Simulation summary

an optimally tuned hybrid with spin-orbit coupling run on ordered Ga₀.₅Al₀.₅Te (#36) finished: calculated bandgap energy = 2.5 eV
r2SCAN run on TiZr₂Sr₄O₈Se₂ (#7) finished: calculated density = 5.22 g cm⁻³, ΔE vs. competing phases = 83 meV/atom, E_coh = 6.21 eV atom⁻¹